Computed values

LAK with a full core hole on r2SCAN geometries gives an O atom (neighbours Ga at 1.90 Å (which has 4 O), Ga at 1.90 Å (4 O), Ga at 1.95 Å (4 O); 2.37 Å from the defect) at an O vacancy (charge +2; the missing O was bonded to 2 Ga and 2 Zn; nearest metals Ga at 2.2 Å, Zn at 2.4 Å, Ga at 2.4 Å, Zn at 2.7 Å and Zn at 2.8 Å) in a-Ga-Zn-O (cation ratio Ga:Zn = 2:1) (broadened by 1 eV, energy scale aligned to the experimental peak of ZnO) (remark: such values missed their lab check; a learned potential made the glass) an O K-edge absorption onset at a cross section of 0.25 Mb of 532.24 eV, a center of mass of the O K-edge XAS spectrum between 528 and 548 eV of 538.71 eV, an E_peak (O K-edge XAS, peak 1 of 4) of 533.5 eV, a position of the 2nd of 4 oxygen K-edge absorption peaks of 536.8 eV, an O K-edge XAS peak energy E_peak (3rd of 4) of 538.7 eV and an O K-edge XAS peak position (4th of 4 peaks) of 540.7 eV. r2SCAN with half a core hole gives an O atom (neighbours Zn at 1.93 Å (which has 4 O), Zn at 1.97 Å (4 O), Zn at 1.99 Å (4 O), Zn at 2.02 Å (5 O)) in amorphous Ga-Zn oxide (Ga:Zn = 1:5) (defect-free, quenched sample 7, rearranged to a lower form, 1 eV broadening, energy scale calibrated to ZnO's measured peak) (remark: such values missed their lab check; a learned potential made the glass) an O K-edge absorption onset at a cross section of 0.25 Mb of 531.92 eV, a center of mass of the O K-edge XAS spectrum between 528 and 548 eV of 538.89 eV, an E_peak (O K-edge XAS, peak 1 of 4) of 536.2 eV, a position of the 2nd of 4 oxygen K-edge absorption peaks of 537.9 eV, an O K-edge XAS peak energy E_peak (3rd of 4) of 542.4 eV and an O K-edge XAS peak position (4th of 4 peaks) of 545.5 eV.